formula & space group & functional & result \\
\hline
Lu$_4$Zr$_3$O$_{12}$ & P$\bar{1}$ & Boltzmann equation in r2SCAN & relative coherence contribution to the lattice thermal conductivity at 300 K (BTE, r2SCAN) 9.92 %; ratio of maximum to minimum directional lattice thermal conductivity at 300 K from the Boltzmann transport equation with the r2SCAN functional 1.35; minimum principal component of κ$_{ph}$(300 K) from the BTE at the r²SCAN level 4.17 W m-1 K-1; mean phonon Γ/ω at 300 K (r2SCAN BTE) 2.44 %; mean κ$_{lat}$ at T = 300 K obtained by solving the phonon Boltzmann equation with r2SCAN force constants 4.92 W m-1 K-1 \\
ScSbO$_4$ & P2/c & Boltzmann equation in r2SCAN & relative coherence contribution to the lattice thermal conductivity at 300 K (BTE, r2SCAN) 2.00 %; ratio of maximum to minimum directional lattice thermal conductivity at 300 K from the Boltzmann transport equation with the r2SCAN functional 1.24; minimum principal component of κ$_{ph}$(300 K) from the BTE at the r²SCAN level 14.57 W m-1 K-1; mean phonon Γ/ω at 300 K (r2SCAN BTE) 1.00 %; mean κ$_{lat}$ at T = 300 K obtained by solving the phonon Boltzmann equation with r2SCAN force constants 15.86 W m-1 K-1 \\
In6IrO12 & R-3 & Boltzmann equation in r2SCAN & relative coherence contribution to the lattice thermal conductivity at 300 K (BTE, r2SCAN) 13.60 %; mean phonon Γ/ω at 300 K (r2SCAN BTE) 3.14 % \\
ZnGeTeO$_6$ & P312 & Boltzmann equation in r2SCAN & relative coherence contribution to the lattice thermal conductivity at 300 K (BTE, r2SCAN) 10.36 %; ratio of maximum to minimum directional lattice thermal conductivity at 300 K from the Boltzmann transport equation with the r2SCAN functional 1.03; minimum over directions of the r2SCAN lattice thermal conductivity (LTC) at 300 K 5.10 W m-1 K-1; mean phonon Γ/ω at 300 K (r2SCAN BTE) 1.66 %; mean κ$_{lat}$ at T = 300 K obtained by solving the phonon Boltzmann equation with r2SCAN force constants 5.18 W m-1 K-1 \\
ordered BeSe$_{0.5}$S$_{0.5}$ & Pna2$_1$ & Boltzmann equation in r2SCAN & relative coherence contribution to the lattice thermal conductivity at 300 K (BTE, r2SCAN) 0.24 %; ratio of maximum to minimum directional lattice thermal conductivity at 300 K from the Boltzmann transport equation with the r2SCAN functional 1.16; minimum principal component of κ$_{ph}$(300 K) from the BTE at the r²SCAN level 40.92 W m-1 K-1; mean phonon Γ/ω at 300 K (r2SCAN BTE) 0.33 %; isotropic average of the lattice thermal conductivity at 300 K at the r2SCAN level 43.3 W m-1 K-1 \\
Cs$_4$HgGa$_{12}$Sb$_6$P$_4$ & R3 & Boltzmann equation in r2SCAN & relative coherence contribution to the lattice thermal conductivity at 300 K (BTE, r2SCAN) 16.84 %; ratio of maximum to minimum directional lattice thermal conductivity at 300 K from the Boltzmann transport equation with the r2SCAN functional 1.02; minimum principal component of κ$_{ph}$(300 K) from the BTE at the r²SCAN level 0.84 W m-1 K-1; mean phonon Γ/ω at 300 K (r2SCAN BTE) 1.53 %; mean κ$_{lat}$ at T = 300 K obtained by solving the phonon Boltzmann equation with r2SCAN force constants 0.84 W m-1 K-1 \\
Li$_6$Hf$_2$Zr$_5$TiNi$_8$In$_6$Pb$_2$ & R3m & Boltzmann equation in r2SCAN & relative coherence contribution to the lattice thermal conductivity at 300 K (BTE, r2SCAN) 3.24 %; ratio of maximum to minimum directional lattice thermal conductivity at 300 K from the Boltzmann transport equation with the r2SCAN functional 1.81; minimum principal component of κ$_{ph}$(300 K) from the BTE at the r²SCAN level 3.50 W m-1 K-1; mean phonon Γ/ω at 300 K (r2SCAN BTE) 0.47 %; mean κ$_{lat}$ at T = 300 K obtained by solving the phonon Boltzmann equation with r2SCAN force constants 5.39 W m-1 K-1 \\
ordered Mg$_{0.25}$Zn$_{0.75}$Te & I$\bar{4}$2m & Boltzmann equation in r2SCAN+rVV10 & relative coherence contribution to the lattice thermal conductivity at 300 K (BTE, r2SCAN) 0.72 %; ratio of maximum to minimum directional lattice thermal conductivity at 300 K from the Boltzmann transport equation with the r2SCAN functional 1.03; minimum principal component of κ$_{ph}$(300 K) from the BTE at the r²SCAN level 12.59 W m-1 K-1; mean phonon Γ/ω at 300 K (r2SCAN BTE) 1.04 %; mean κ$_{lat}$ at T = 300 K obtained by solving the phonon Boltzmann equation with r2SCAN force constants 12.84 W m-1 K-1 \\
ZrSn$_2$O$_6$ & Pmn2$_1$ & Boltzmann equation in r2SCAN & relative coherence contribution to the lattice thermal conductivity at 300 K (BTE, r2SCAN) 4.00 %; ratio of maximum to minimum directional lattice thermal conductivity at 300 K from the Boltzmann transport equation with the r2SCAN functional 1.78; minimum over directions of the r2SCAN lattice thermal conductivity (LTC) at 300 K 18.9 W m-1 K-1; mean phonon Γ/ω at 300 K (r2SCAN BTE) 1.10 %; mean κ$_{lat}$ at T = 300 K obtained by solving the phonon Boltzmann equation with r2SCAN force constants 24.84 W m-1 K-1 \\
Ba$_4$Zr$_3$O$_{10}$ & I4/mmm & Boltzmann equation in r2SCAN & relative coherence contribution to the lattice thermal conductivity at 300 K (BTE, r2SCAN) 18.35 %; ratio of maximum to minimum directional lattice thermal conductivity at 300 K from the Boltzmann transport equation with the r2SCAN functional 1.70; minimum over directions of the r2SCAN lattice thermal conductivity (LTC) at 300 K 2.10 W m-1 K-1; mean phonon Γ/ω at 300 K (r2SCAN BTE) 4.94 %; mean κ$_{lat}$ at T = 300 K obtained by solving the phonon Boltzmann equation with r2SCAN force constants 3.05 W m-1 K-1 \\
CdZnSeS & R3m & Boltzmann equation in r2SCAN & relative coherence contribution to the lattice thermal conductivity at 300 K (BTE, r2SCAN) 1.92 %; ratio of maximum to minimum directional lattice thermal conductivity at 300 K from the Boltzmann transport equation with the r2SCAN functional 1.09; minimum principal component of κ$_{ph}$(300 K) from the BTE at the r²SCAN level 5.41 W m-1 K-1; mean phonon Γ/ω at 300 K (r2SCAN BTE) 3.27 %; mean κ$_{lat}$ at T = 300 K obtained by solving the phonon Boltzmann equation with r2SCAN force constants 5.57 W m-1 K-1 \\
CsKIn2Sb8 & C2 & Boltzmann equation in r2SCAN+rVV10 & relative coherence contribution to the lattice thermal conductivity at 300 K (BTE, r2SCAN) 8.00 %; ratio of maximum to minimum directional lattice thermal conductivity at 300 K from the Boltzmann transport equation with the r2SCAN functional 4.75; minimum principal component of κ$_{ph}$(300 K) from the BTE at the r²SCAN level 0.26 W m-1 K-1; mean phonon Γ/ω at 300 K (r2SCAN BTE) 2.40 %; mean κ$_{lat}$ at T = 300 K obtained by solving the phonon Boltzmann equation with r2SCAN force constants 0.73 W m-1 K-1 \\